At the DFT-r2SCAN level, a (100)-oriented surface of wurtzite-derived Zn2PN3 shows an ionization potential (IP) of 5.32 eV. At the DFT-r2SCAN level, a (10-1)-oriented surface of La2SiO5 in P2_1/c shows an ionization potential (IP) of 6.00 eV. At the DFT-r2SCAN level, a (001)-oriented surface of CuIn2AsS2 in I-4m2 shows an ionization potential (IP) of 5.27 eV. At the DFT-r2SCAN level, a (100)-oriented surface of zircon-type NdCrO4 (remark: 4f levels left out) shows an ionization potential (IP) of 5.02 eV. According to DFT-r2SCAN, a (011)-oriented surface of Y3TaO7 in C222_1 has an ionization potential (IP) of 6.43 eV. According to r2SCAN+rVV10, the (130) surface of BaErCuS3 in Cmcm (remark: 4f levels left out) has an ionization potential (IP) of 4.05 eV. At the DFT-r2SCAN level, a (10-1)-oriented surface of Bi2O2(SO4) in C2/c shows an ionization potential (IP) of 6.13 eV. According to DFT-r2SCAN, the (100) surface of Li2BaSnS4 in I-42m has an ionization potential (IP) of 6.52 eV. At the r2SCAN+rVV10 level, the (001) surface of Te2O5 in P21 shows an ionization potential (IP) of 7.38 eV. At the r2SCAN+rVV10 level, the (10-1) surface of K2ZnBr4 in P21/m shows an ionization potential (IP) of 6.02 eV. At the r2SCAN+rVV10 level, a (100)-oriented surface of RbEuAsSe3 in P2_1/c shows an ionization potential (IP) of 2.33 eV. At the r2SCAN+rVV10 level, a (010)-oriented surface of Bi7RhBr8 in P2_1/c shows an ionization potential (IP) of 5.31 eV.